Calculated properties

Calculations on Hf3Co2Cu in P4/mmm with DFT (PBEsol) yield a formation energy of -0.30 eV per atom.
With WC, we obtain for VW$_2$N$_3$ in R32 a formation energy of -0.72 eV per atom.
Calculations on InBSb$_2$ in P-4m2 with TPSS (remark: doubtful: it includes the strain energy of another functional's geometry) yield a formation energy of 0.39 eV per atom.
With DFT (r2SCAN), we obtain for CaAgGe in P6$_3$/mmc a formation energy of -0.45 eV per atom.
With r2SCAN+D3(BJ), we obtain for ZrGeO4 in Pmn21 (remark: doubtful: it includes the strain energy of another functional's geometry) a formation energy of -2.71 eV per atom.
Calculations on Zr$_2$SiSb$_3$ in P-4m2 with hybrid DFT (HSE06) (remark: doubtful: it includes the strain energy of another functional's geometry) yield a formation energy of -0.68 eV per atom.
With DFT (r2SCAN), we obtain for ordered GaP$_{0.5}$As$_{0.5}$ in R-3m a formation energy of -0.32 eV per atom.
With hybrid DFT (HSE06), we obtain for Mn2Sb in P4/nmm (remark: not the ground state; doubtful) a formation energy of -0.16 eV per atom. As measured, it has a formation enthalpy of -7.8 kcal/mol (298 K).
Calculations on Hf$_3$NbN$_4$ in I4/mmm with DFT (PBEsol) yield a formation energy of -1.70 eV per atom.
Calculations on InGa$_3$N$_3$As in P3m1 with DFT (r2SCAN) yield a formation energy of -0.21 eV per atom.
With HSE06+D3(BJ), we obtain for ordered ZnTe$_{0.5}$S$_{0.5}$ in P1 a formation energy of -0.63 eV per atom.
With r2SCAN+D3(BJ), we obtain for YHSeS in Pm a formation energy of -1.50 eV per atom.
Calculations on YScPdAg in Amm2 with DFT (LDA) (remark: doubtful: it includes the strain energy of another functional's geometry) yield a formation energy of -0.55 eV per atom.
Calculations on SrAgSn in P6$_3$/mmc with r2SCAN+SOC (remark: doubtful: it relaxed to a cell whose proportions differ from the given one's by over 8%) yield a formation energy of -0.51 eV per atom.
Calculations on Sr$_2$Au$_2$CoO$_2$S$_2$ in I4/mmm with hybrid DFT (HSE06) (remark: doubtful) yield a formation energy of -1.38 eV per atom.
With DFT (PBEsol), we obtain for InGaB$_3$N$_5$ in Cm a formation energy of -0.53 eV per atom.
Calculations on K4PdP2S8 in P-1 with DFT (PBEsol) yield a formation energy of -0.88 eV per atom.
Calculations on Sn$_2$Pb$_2$S$_2$TeSe in Pm with rVV10 yield a formation energy of -0.49 eV per atom.
Calculations on AlIn3Sn2S2 in C2 with MACE-MPA-0 (machine-learned potential) yield a formation energy of -0.24 eV per atom.
With AM05, we obtain for SbAlPAs in R3m (remark: doubtful: it includes the strain energy of another functional's geometry) a formation energy of 0.02 eV per atom.
With AM05, we obtain for NbCu$_4$ in I4/m a formation energy of 0.13 eV per atom.
Calculations on BaAl$_3$Si in I4mm with MS2 (remark: doubtful: it includes the strain energy of another functional's geometry) yield a formation energy of -0.28 eV per atom.
Calculations on NbRhPb in F-43m with WC yield a formation energy of -0.18 eV per atom.
Calculations on Si$_2$C$_3$ in I-4m2 with DFT (PBEsol) yield a formation energy of 0.07 eV per atom.